* gamma-YDS, (010) surface plane, d_slab = 5.4 Å: DFT-PBEsol ionization potential (IP) 6.24 eV